DFT results

The band of the O-H stretch of OH bonded to Si (one mode per cell) at the reacting site before the step Zr-O-H* + HfCl4 → Zr-O-HfCl3* + HCl (earlier: ZrCl4 binds at O-H and loses Cl as HCl, then H2O replaces the grafted group's Cl with OH, releasing HCl (three times)) on (101)-oriented alpha-cristobalite SiO2 with 4.9 Q3 Si-OH surface sites per nm² (1.6 nm² cell) was studied in PBEsol, where its ⟨d⟩ of the stretching bonds equals 0.975 Å.